Computed values

formula & symmetry & case & method & V/N [Å^3/atom] \\
\hline
MoGe & Pnma & no spin & r2SCAN+rVV10 & 16 \\
nickel gallium arsenide Ni$_{3}$GaAs$_{3}$ & Cm & - & r2SCAN+rVV10 & 15 \\